At the LAK on r2SCAN geometries level, an O atom (bonded to 2 Ga and 1 Zn; 3.87 Å from the defect) at an O vacancy holding one H (charge -1; as H on metal; the missing O was bonded to 1 Ga and 2 Zn; nearest metals Zn at 1.6 Å, Ga at 1.7 Å, Zn at 2.1 Å, Zn at 2.8 Å and Zn at 3.7 Å) in low-density a-InGaZnO4 model with ρ = 5.24 g·cm⁻³ (remark: such values missed their lab check; a learned potential made the glass; it may ionize in a larger cell; metals trap two of the electrons, and in HSE06 such forms are almost never as stable as charge +1) shows an electric quadrupole coupling constant C_Q of the O-17 nucleus of -4.47 MHz.
At the HSE06 ΔSCF on r2SCAN+rVV10 geometries level, a C atom (bonded to 3 H and C; one of 3 alike) of intact adsorbed AlEt3 on (101)-oriented α-cristobalite SiO2 with a single-silanol surface concentration of 4.9 × 10¹⁴ cm⁻² (θ = 0.61 nm⁻²) (remark: not checked against measurements) shows a C 1s binding energy shift relative to C bonded to 3 H and C in gas-phase AlEt3 of -0.91 eV.